First-principles data

| compound | case | theory | remark | formation energy ΔEf with respect to gaseous CH4 and H2 [eV] |
|---|---|---|---|---|
| CH2 adsorbed on Ir(111) precovered with 1.9 (Cp) per nm² | 1.61 nm² cell | r²SCAN+rVV10//rev-vdW-DF2 | the same calculation in rev-vdW-DF2 missed its lab check on clean surfaces; an adsorbed state may be short-lived; the layer has a lower arrangement that the search missed | 0.73 |